Computed values

monoclinic niobium trisulfide (P21/m) / r2SCAN+rVV10 / plasma frequency 4.81 eV / rms Fermi velocity 7.46 ×10⁵ m/s / resistivity times mean free path 18.7 ×10⁻¹⁶ Ω m² / lowest plasma frequency 1.59 eV / highest plasma frequency 7.41 eV / resistivity times mean free path along best axis 10.2 ×10⁻¹⁶ Ω m²
Y4Se3 (R-3m) / r2SCAN+rVV10 / plasma frequency 2.34 eV / rms Fermi velocity 3.61 ×10⁵ m/s / resistivity times mean free path 34.9 ×10⁻¹⁶ Ω m² / lowest plasma frequency 1.82 eV / highest plasma frequency 2.56 eV / resistivity times mean free path along best axis 29.7 ×10⁻¹⁶ Ω m²
orthorhombic TaNbNi2B2 (Amm2) / r2SCAN meta-GGA / plasma frequency 3.41 eV / rms Fermi velocity 3.65 ×10⁵ m/s / resistivity times mean free path 16.7 ×10⁻¹⁶ Ω m² / lowest plasma frequency 2.18 eV / highest plasma frequency 4.05 eV / resistivity times mean free path along best axis 11.5 ×10⁻¹⁶ Ω m²
orthorhombic La3Ni2Pd2Ge4 (Immm) / r2SCAN meta-GGA / plasma frequency 3.26 eV / rms Fermi velocity 3.59 ×10⁵ m/s / resistivity times mean free path 18.1 ×10⁻¹⁶ Ω m² / lowest plasma frequency 2.41 eV / highest plasma frequency 3.78 eV / resistivity times mean free path along best axis 12.8 ×10⁻¹⁶ Ω m²
orthorhombic CaNi2Cu10 (Fmmm) / r2SCAN meta-GGA / plasma frequency 4.75 eV / rms Fermi velocity 5.29 ×10⁵ m/s / resistivity times mean free path 12.1 ×10⁻¹⁶ Ω m² / lowest plasma frequency 4.65 eV / highest plasma frequency 4.80 eV / resistivity times mean free path along best axis 11.2 ×10⁻¹⁶ Ω m²
La2Cu3ZnAl4 (P-4m2) / r2SCAN meta-GGA / plasma frequency 4.44 eV / rms Fermi velocity 5.08 ×10⁵ m/s / resistivity times mean free path 14.0 ×10⁻¹⁶ Ω m² / lowest plasma frequency 3.53 eV / highest plasma frequency 4.83 eV / resistivity times mean free path along best axis 12.0 ×10⁻¹⁶ Ω m²
monoclinic Ca8In2Ge (C2/m) / r2SCAN meta-GGA / plasma frequency 1.88 eV / rms Fermi velocity 3.38 ×10⁵ m/s / resistivity times mean free path 50.0 ×10⁻¹⁶ Ω m² / lowest plasma frequency 1.71 eV / highest plasma frequency 1.99 eV / resistivity times mean free path along best axis 44.3 ×10⁻¹⁶ Ω m²
hexagonal Ba2Mg12Pt7 (P-6) / r2SCAN meta-GGA / plasma frequency 3.26 eV / rms Fermi velocity 5.14 ×10⁵ m/s / resistivity times mean free path 25.0 ×10⁻¹⁶ Ω m² / lowest plasma frequency 2.76 eV / highest plasma frequency 4.08 eV / resistivity times mean free path along best axis 16.5 ×10⁻¹⁶ Ω m²
Sc5Mg2Cu2Ag (P4/mbm) / r2SCAN meta-GGA / plasma frequency 3.03 eV / rms Fermi velocity 2.81 ×10⁵ m/s / resistivity times mean free path 16.8 ×10⁻¹⁶ Ω m² / lowest plasma frequency 2.36 eV / highest plasma frequency 4.05 eV / resistivity times mean free path along best axis 10.3 ×10⁻¹⁶ Ω m²
Nb4W5 (I4/mmm) / r2SCAN meta-GGA / plasma frequency 6.79 eV / rms Fermi velocity 7.39 ×10⁵ m/s / resistivity times mean free path 8.40 ×10⁻¹⁶ Ω m² / lowest plasma frequency 6.42 eV / highest plasma frequency 7.46 eV / resistivity times mean free path along best axis 6.98 ×10⁻¹⁶ Ω m²
tetragonal Mn2RhSi (I-4m2) / r2SCAN meta-GGA / plasma frequency 2.28 eV / rms Fermi velocity 2.26 ×10⁵ m/s / resistivity times mean free path 22.7 ×10⁻¹⁶ Ω m² / lowest plasma frequency 2.28 eV / highest plasma frequency 2.29 eV / resistivity times mean free path along best axis 22.2 ×10⁻¹⁶ Ω m²
hexagonal SrMg3Ir2 (P6/mmm) / r2SCAN meta-GGA / plasma frequency 3.51 eV / rms Fermi velocity 4.62 ×10⁵ m/s / resistivity times mean free path 21.4 ×10⁻¹⁶ Ω m² / lowest plasma frequency 2.19 eV / highest plasma frequency 5.23 eV / resistivity times mean free path along best axis 11.1 ×10⁻¹⁶ Ω m²